First-principles data

At the r2SCAN+rVV10 level, Y4BSe3 (R-3m) shows a ρ of 5.49 g/cm³, a ΔE vs. competing phases of 121 meV per atom, an atomization energy per atom of 5.58 eV atom⁻¹ and a density of states at the Fermi level of 0.48 per eV per atom.
According to r2SCAN+U+rVV10, MoOBr3 (P21/c) has a ρ of 4.59 g/cm³ and a ΔE vs. competing phases of 17 meV per atom.
According to r²SCAN, Hf₃Fe₈Ga (P3m1, trigonal) has a ρ of 10.38 g/cm³, a ΔE vs. competing phases of 57 meV per atom, an atomization energy per atom of 5.12 eV atom⁻¹ and a density of states at the Fermi level of 0.54 per eV per atom.
At the r²SCAN level, hcp Hf (P6₃/mmc, hexagonal) shows a ρ of 13.26 g/cm³, a ΔE vs. competing phases of 0 meV per atom, an atomization energy per atom of 6.36 eV atom⁻¹ and a density of states at the Fermi level of 0.62 per eV per atom. Measurements on it find a density of 13.3 g/cm³ (α) and a cohesive energy of 607 kJ/mol (atomization enthalpy at 298 K).